{"compound": "isolated slab with 8 metal-atom layers built from bulk P42/nmc Hf0.5Zr0.5O2 in the (001) orientation", "system": "3.6 x 3.6 x 5.2 Å reference cell for hkl, interleaved Hf and Zr planes, top and bottom surfaces each with 2 H2O adsorbed per 26 Å² cell", "method": "r²SCAN on r²SCAN+rVV10 geometries", "remark": "not checked against measurements; it may have no barrier to the lower form; sensitive to the arrangement of H; only metastable", "magnitude of the vacuum potential step across the slab [eV]": 0.83}
{"compound": "vacuum-separated ZrO2 (111) slab containing 5 cation planes and constructed from the nonpolar orthorhombic structure (space group Pbcn)", "system": "Miller indices referred to a 5.0 × 5.6 × 5.2 Å cell, 1 HF adsorbed per 48 Å² surface cell on each side", "method": "LDA on r²SCAN+rVV10 geometries", "remark": "not checked against measurements; the Pbcn crystal isn't quite a minimum; it may have no barrier to the lower form; sensitive to the arrangement of H; only metastable", "magnitude of the vacuum potential step across the slab [eV]": 0.53}
{"compound": "a free-standing (100) film of 6 cation layers cut from monoclinic (P21/c) HfO2", "system": "with 1 × (3 O replaced by 2 N) on each face per 27 Å² cell", "method": "PBEsol on r²SCAN+rVV10 geometries", "remark": "not checked against measurements", "magnitude of the vacuum potential step across the slab [eV]": 0.00}